Computed values

| Crystal | Space group | System | Method | Remark | Fermi-contact hyperfine coupling a for silicon-29 [MHz] | A_dip(²⁹Si) (A∥ = A_iso + 2A_dip) [MHz] |
|---|---|---|---|---|---|---|
| diamond cubic silicon | Fd-3m | nearest-neighbor Ga_Si–B_Si pair, charge -1, spin 1/2, about C3v symmetry, nucleus: Si with 4 Si at 2.36 to 2.37 Å, 6.08 Å from the atom with the most spin, mean of 3 alike | r2SCAN on HSE06 geometries | probably depends on the cell's size; the isotropic part lacks core polarization | -7.06 | -3.16 |